First-principles data

- Mn3Ti on amorphous ZrO2: DFT (r2SCAN) (remark: a learned potential made the glass) separated-electrode WF 3.81 eV, unrelaxed W<sub>sep</sub> 3.74 J/m²
- NbRe on a-ZrO<sub>2</sub>: DFT (r2SCAN) (remark: a learned potential made the glass) separated-electrode WF 3.82 eV, unrelaxed W<sub>sep</sub> 3.24 J/m²
- V on a-HfO<sub>2</sub>: DFT (r2SCAN) (remark: a learned potential made the glass) separated-electrode WF 3.89 eV, unrelaxed W<sub>sep</sub> 3.44 J/m²
- PbPd on a-Al<sub>2</sub>O<sub>3</sub>: DFT (r2SCAN) (remark: a learned potential made the glass) separated-electrode WF 3.96 eV, unrelaxed W<sub>sep</sub> 0.239 J/m²
- Nb<sub>3</sub>Ti on a-HfSiO<sub>4</sub>: DFT (r2SCAN) (remark: a learned potential made the glass) separated-electrode WF 3.64 eV, unrelaxed W<sub>sep</sub> 2.37 J/m²
- Nb3Cu on amorphous ZrO2: DFT (r2SCAN) (remark: a learned potential made the glass) separated-electrode WF 3.87 eV, unrelaxed W<sub>sep</sub> 2.94 J/m²
- Ti<sub>3</sub>Nb on a-HfO<sub>2</sub>: DFT (r2SCAN) (remark: a learned potential made the glass) separated-electrode WF 3.69 eV, unrelaxed W<sub>sep</sub> 4.02 J/m²
- Ir<sub>3</sub>Sr on a-HfSiO<sub>4</sub>: DFT (r2SCAN) (remark: a learned potential made the glass) separated-electrode WF 2.39 eV, unrelaxed W<sub>sep</sub> 1.76 J/m²
- Ti<sub>3</sub>Al on a-ZrO<sub>2</sub>: DFT (r2SCAN) (remark: a learned potential made the glass) separated-electrode WF 3.58 eV, unrelaxed W<sub>sep</sub> 4.19 J/m²
- VY on a-HfO<sub>2</sub>: DFT (r2SCAN) (remark: a learned potential made the glass) separated-electrode WF 3.08 eV, unrelaxed W<sub>sep</sub> 3.75 J/m²
- Mn on a-Al<sub>2</sub>O<sub>3</sub>: DFT (r2SCAN) (remark: a learned potential made the glass) separated-electrode WF 4.25 eV, unrelaxed W<sub>sep</sub> 2.23 J/m²
- Pt<sub>3</sub>Be on a-ZrO<sub>2</sub>: DFT (r2SCAN) (remark: a learned potential made the glass) separated-electrode WF 4.99 eV, unrelaxed W<sub>sep</sub> 2.05 J/m²